Formula; Symmetry; Case; Method; Remark; Result
Mg2SnGeAs4; I-4; -; HSE06; -; "calculated direct gap Eg,dir 1.411 eV; directionally averaged hole effective mass (harmonic mean) 0.216 mₑ"
NbSiP; P4/nmm, No. 129; under +3% shear between [001] and [110]; PET-OMAD-S (machine-learned potential); without LO-TO splitting; top zone-centre optical mode 460 cm^-1
Pt2PdSb2; R-3m, No. 166; +1% [1-100] uniaxial strain; r2SCAN+SOC; -; electronic density of states near the Fermi level (within about 0.2 eV) 0.366 states/eV per atom
InCdPSe; R3m, No. 160; -; HSE06; -; calculated electronic band gap 1.33 eV
CoFeMn2Y2Ge4; C222, No. 21; -; GGA-PBEsol; -; minimum optical phonon frequency ω_min at the Γ point (imaginary modes negative) 71.84 cm^-1
RbLi2As; Fm-3m; -; RPA@r2SCAN; doubtful: it includes the strain energy of another functional's geometry; formation energy from the elements -0.50 eV/atom
AlGa5N4P2; P3m1, No. 156; -; PET-MAD-S 1.6 (machine-learned potential); -; minimum optical phonon frequency ω_min at the Γ point (imaginary modes negative) 56.97 cm^-1
Cu2Lu2Sr2SeS5; Cm, No. 8; -; WC; doubtful: it includes the strain energy of another functional's geometry; ΔE_mix vs. Cmcm SrLuCuSe3 and Cmcm SrLuCuS3 -3.522 meV/atom
CdNiCoMn; F-43m, No. 216; -; LDA+SOC; -; "electronic density of states near the Fermi level (within about 0.2 eV) 0.856 states/eV per atom; largest single-site spin moment (m_max) 3.085 Bohr magnetons; maximum on-site orbital magnetic moment (absolute value) 0.031 Bohr magnetons"
Ga4AlP4As; Imm2; -; BEEF-vdW; -; calculated electronic band gap 1.38 eV
CuPdHfGe2; I-4m2, No. 119; -; r²SCAN; -; electronic density of states near the Fermi level (within about 0.2 eV) 0.245 states/eV per atom
Fe5Hf; F-43m, No. 216; +3.6% strain along the [110] axis, no transverse cell relaxation; HSE06; -; "electronic density of states near the Fermi level (within about 0.2 eV) 0.244 states/eV per atom; spin polarisation of the electronic states near the Fermi level 7.34 %; largest single-site spin moment (m_max) 3.207 Bohr magnetons; strain energy 14.28 meV/atom; uniaxial stress (tension positive) 8.556 GPa"
CaS3; Aea2, No. 41; -; PET-OMAD-S (machine-learned potential); -; formation energy from the elements -1.04 eV/atom
PbCd4S5; I4/mmm, No. 139; -; GGA-PBEsol; -; minimum optical phonon frequency ω_min at the Γ point (imaginary modes negative) 35.40 cm^-1
CaIrB; P-6m2; -; N12; -; "ρλ figure of merit for basal-plane transport 11.35 10⁻¹⁶ Ω m²; out-of-plane (c-axis) ρλ product 30.98 10⁻¹⁶ Ω m²; Poisson's ratio (Hill) 0.352; vL (polycrystal) 4.601 km/s; polycrystalline shear wave velocity 2.201 km/s; Debye temperature (elastic) 290.4 K"
LiLaO2; R-3m; -; PET-MAD-S 1.6 (machine-learned potential); -; average volume per atom 17.7 Å³/atom
RuFeSc2; P4/mmm, No. 123; -; PBEsol+SOC; -; "electronic density of states near the Fermi level (within about 0.4 eV) 1.162 states/eV per atom; largest single-site spin moment (m_max) 1.336 Bohr magnetons; maximum on-site orbital magnetic moment (absolute value) 0.083 Bohr magnetons"
Al2GaIn2Sb5; R3m, No. 160; -; LDA; -; formation energy from the elements -0.14 eV/atom
Ta6SeS; Pm-3; -; LDA; doubtful: the cell and its end members may not have kept one structure; ΔE_mix vs. Pm-3n Ta3Se and Pm-3n Ta3S 6.740 meV/atom
InNaCs2Br3Cl3; Fmm2, No. 42; -; LDA; -; average volume per atom 29.7 Å³/atom
Mg3BN3; P4/mmm, No. 123; (001)-plane biaxial strain: -1%; r²SCAN; -; εzz (z normal to the (001) plane) 0.381 %
V5Pd; Cmmm; at 4.5 GPa; HSE06; -; average volume per atom 13.0 Å³/atom
GaLaSe2; P2_1/m, No. 11; -; HSE12; -; calculated electronic band gap 2.10 eV
TiPt3; I4/mmm; -; GGA-PBEsol; -; "ρλ figure of merit for basal-plane transport 18.21 10⁻¹⁶ Ω m²; out-of-plane (c-axis) ρλ product 11.83 10⁻¹⁶ Ω m²"
IrKSe2; R3m, No. 160; -; rev-vdW-DF2; -; "directionally averaged hole effective mass (harmonic mean) 0.959 mₑ; Hill-averaged shear modulus GH 31.51 GPa; Hill Young's modulus EH 80.36 GPa; second-order elastic constant C11 127.6 GPa; second-order elastic constant C12 47.08 GPa"
Sc2AlN3; P-3m1; -; HSEsol; -; average volume per atom 10.1 Å³/atom
Zr5V; C2/m; -; GGA-PBEsol; -; "electronic density of states near the Fermi level (within about 0.2 eV) 1.495 states/eV per atom; Hill-averaged shear modulus GH 27.16 GPa; Hill Young's modulus EH 74.71 GPa; Poisson's ratio (Hill) 0.375; vL (polycrystal) 4.462 km/s; polycrystalline shear wave velocity 1.993 km/s"
YAuZnIn; F-43m; -; GGA-PBEsol; -; average volume per atom 19.8 Å³/atom
SnNi; P6_3/mmc, No. 194; +1.5% strain along the [0001] axis, no transverse cell relaxation; GGA-PBEsol; -; minimum optical phonon frequency ω_min at the Γ point (imaginary modes negative) 134.3 cm^-1
Mg2SeTe; R3m; -1.2% biaxial strain in the (0001) plane; r²SCAN; -; calculated direct gap Eg,dir 2.326 eV
Al5CuZr; P4/mmm, No. 123; -; GGA-PBEsol; -; bulk modulus 104 GPa
ZnRh2CaSr; Imm2, No. 44; -; r²SCAN; without LO-TO splitting; top zone-centre optical mode 217 cm^-1